| compound | case | theory | remark | result |
|---|---|---|---|---|
| Ti substituting for Ru at the coincidence interface of RuAl(110) with Ti-terminated TiN(111) | A = 1.64 nm² per solute, coincidence lattice of 13:21 surface meshes, azimuthal rotation 11.3°, TiN strained by 1.7% and -1.2% | r2SCAN | not checked against measurements; an idealized interface, with no sites tried inside the TiN | ΔE_seg for the lowest-energy segregation site, bulk RuAl substitutional reference (negative = attractive) 0.04 eV |
| Σ3 (112)[1-10] symmetric tilt CSL boundary in CsCl-type RuAl with Ru substituted by Co | Ru-site substitution, d = 1.3 Å from the GB plane, GB area per solute 0.87 nm² | r2SCAN | not checked against measurements; the host has moments that may be an artifact | segregation energy E_seg (zero: solute substituting in bulk RuAl, negative: bound) -0.13 eV |
| Si substituting for Al at the metastable form of the coincidence interface of RuAl(110) with O-terminated α-quartz SiO2(0001) | A = 1.26 nm² per solute, coincidence lattice of 10:6 surface meshes, azimuthal rotation 0°, SiO2 strained by 1.1% and -1% | RPBE | not checked against measurements; an idealized interface, with no sites tried inside the SiO2; the partner has distorted; the clean interface may be only metastable; the host has moments that may be an artifact; the interface was relaxed in a higher electronic state | ΔE_seg for the lowest-energy segregation site, bulk RuAl substitutional reference (negative = attractive) -0.28 eV |